First-principles data

compound & symmetry & case & functional & formation energy [eV/atom] & measured \\
\hline
LiSbSe2 & P-3m1 & - & r2SCAN+rVV10 & -0.7 & - \\
Sr2AgSb & Fm-3m & - & r2SCAN+rVV10 & -0.8 & - \\
AlLi3F6 & R3 & - & HSE06 & -3.4 & AlLi3F6 (B): formation enthalpy -808.7 kcal/mol, or -3.507 eV/atom (298 K) \\
Fe2As2O7 & P1 & - & r²SCAN & -1.4 & - \\
MnNa6Se4 & P6_3mc & - & r2SCAN+rVV10 & -1.2 & - \\
RbFeO5S & P2_1 & - & r²SCAN & -1.8 & - \\
hexagonal Pd2Ge & P-62m & - & PBE & -0.5 & - \\
CdLiCl3 & R-3m & - & HSE06+D3 & -1.5 & - \\
Be4Pt4Ce & P4_2/nmc & - & r²SCAN & -0.8 & - \\
HfNiS2 & P2_1/m & - & r²SCAN & -1.3 & - \\
ZnCN2 & R-3m & - & PBE & 0.0 & - \\
KFe2SbO5 & R3 & - & r2SCAN+U & -1.7 & - \\
YbPt & P63/mmc & - & PBE & -1.0 & - \\
MnCa2TeO6 & Fm-3m & - & r2SCAN+U & -2.3 & - \\
AlNi2Si3 & Pn-3m & - & PBE & -0.4 & - \\
GaLiTe2 & P-42c & - & r2SCAN+rVV10 & -0.7 & - \\
TaLaON2 & Pna2_1 & - & PBE & -2.0 & - \\
Nb2Rb2O5S & P4mm & - & r2SCAN+rVV10 & -2.5 & - \\
Mn6Ge11O28 & P-1 & - & r2SCAN+U+rVV10 & -1.9 & - \\
Cr4BeB3 & Imm2 & no spin & PBE & -0.4 & - \\
V3AsSe3 & P6_3/m & - & r²SCAN & -0.9 & - \\
FeVOF6 & Cmc21 & - & r2SCAN+rVV10 & -2.7 & - \\
MnHfSb2 & P-3m1 & - & r²SCAN & -0.4 & - \\
Fe2IrO6 & Pnn2 & - & r2SCAN+U & -1.2 & - \\